r²SCAN gives Ta2Nb10SnC4P7 (P-6m2) a work of adhesion Wad on Cu(111) (r2SCAN) of 3.57 J/m² and a wetting ratio with the copper (111) surface calculated using the r²SCAN meta-GGA of 1.14.